the reaction H2O* → OH* + H* on Ru(10-15) precovered with 1.8 (Cp) per nm² (1.69 nm² cell) was studied in harmonic transition-state theory on RPBE//rev-vdW-DF2 (remark: any barrier to entering the layer is left out), where its log10 of the reactive uptake coefficient at 300 °C, excluding site blocking by the layer equals -6.4.
Ir(acac)(CO)2* → Ir(CO)2* + acac* on Ir(211)/CO (7.7 CO per nm²) (1.82 nm² cell, acac: acetylacetonate) was studied in harmonic transition-state theory on rev-vdW-DF2 (remark: this method missed its lab check on clean surfaces' barriers; may be too fast, as any rise to the separated fragments isn't counted), where its log10 of the reactive uptake coefficient at 300 °C, excluding site blocking by the layer equals 0.0.
the reaction Rh(MeCp)(chd)* → Rh(cyclo[CH2CHCHCHCHCH])(MeCp)* + H* on Rh(111) precovered with 10.2 H per nm² (1.57 nm² cell, chd: 1,3-cyclohexadiene) was studied in harmonic transition-state theory on optB88-vdW//rev-vdW-DF2 (remark: the same calculation in rev-vdW-DF2 missed its lab check on clean surfaces' barriers; any barrier to entering the layer is left out; may be too fast, as any rise to the separated fragments isn't counted), where its log10 of the reactive uptake coefficient at 300 °C, excluding site blocking by the layer equals -0.1.
H* release from Mo((CH3)3CN)2(N(CH3)2)2* to form Mo((CH3)3CN)2(CH3NCH2)(N(CH3)2)* on Mo(321) bearing a coadsorbed O layer of 7.8 atoms per nm² (in-plane cell area 1.67 nm²) was studied in harmonic transition-state theory on r2SCAN+rVV10//rev-vdW-DF2 (remark: the same calculation in rev-vdW-DF2 missed its lab check on clean surfaces' barriers; the layer rearranges into a higher form than its reference, and a lower one may exist; may be too fast, as any rise to the separated fragments isn't counted), where its log10 of the reactive uptake coefficient at 300 °C, excluding site blocking by the layer equals 0.0.